DFT results

Formula, Symmetry, Method, Electronic density of states near the Fermi level (within about 0.2 eV) [states/eV per atom], G_VRH [GPa], VRH-averaged elastic modulus E [GPa], Elastic tensor component C11 [GPa], Elastic tensor component C12 [GPa], Elastic tensor component C13 [GPa]
trigonal HfZr2N3, P-3m1, PBEsol, 0.299, 167.0, 417.1, 487.7, 151.1, 192.0